Computed values

When AlCa$_{3}$Ga$_{2}$O$_{14}$Si$_{2}$Ta [C2] is calculated with HSE06 hybrid DFT, the mean separation ⟨d⟩ between gallium and its 4 closest neighbors is 1.844 Å and the mean separation ⟨d⟩ between aluminum and its 4 closest neighbors is 1.771 Å.
We ran r²SCAN+D3(BJ) on GaSe [C2/m] and found that its mean separation ⟨d⟩ between gallium and its 4 closest neighbors is 2.453 Å.
We ran HSE06 hybrid DFT on AsGaIn$_{2}$P$_{2}$ [C2] and found that its mean separation ⟨d⟩ between gallium and its 4 closest neighbors is 2.412 Å and its mean separation ⟨d⟩ between indium and its 4 closest neighbors is 2.579 Å.
We ran HSE06 hybrid DFT on AlAsGaIn$_{2}$Sb$_{3}$ [P1] and found that its mean separation ⟨d⟩ between gallium and its 4 closest neighbors is 2.619 Å.
We ran DFT (PBEsol) on Cu3InGa2Te6 [Cm] and found that its mean separation ⟨d⟩ between gallium and its 4 closest neighbors is 2.676 Å and its mean separation ⟨d⟩ between indium and its 4 closest neighbors is 2.834 Å.
We ran HSE06 hybrid DFT on Al$_{5}$GaInP$_{4}$Sb$_{3}$ [Cm] and found that its mean separation ⟨d⟩ between gallium and its 4 closest neighbors is 2.491 Å and its mean separation ⟨d⟩ between aluminum and its 4 closest neighbors is 2.507 Å.
We ran r2SCAN meta-GGA on Ga$_{3}$P$_{4}$Sr$_{2}$Tl [Cm] and found that its mean separation ⟨d⟩ between gallium and its 4 closest neighbors is 2.480 Å and its mean separation ⟨d⟩ between thallium and its 4 closest neighbors is 2.655 Å.
When Cu2Ga2STe3 [C2] is calculated with r2SCAN meta-GGA, the mean separation ⟨d⟩ between gallium and its 4 closest neighbors is 2.563 Å.
When Al$_{4}$GaInTe$_{6}$ [Cm] is calculated with r²SCAN+D3(BJ), the mean separation ⟨d⟩ between gallium and its 4 closest neighbors is 2.648 Å and the mean separation ⟨d⟩ between indium and its 4 closest neighbors is 2.790 Å.
When Al5GaTe6 [Cm] is calculated with r²SCAN+D3(BJ), the mean separation ⟨d⟩ between gallium and its 4 closest neighbors is 2.631 Å and the mean separation ⟨d⟩ between aluminum and its 4 closest neighbors is 2.636 Å.
When Ga$_{4}$O$_{8}$Ti [C2/m] is calculated with HSE06 hybrid DFT, the mean separation ⟨d⟩ between gallium and its 4 closest neighbors is 1.902 Å.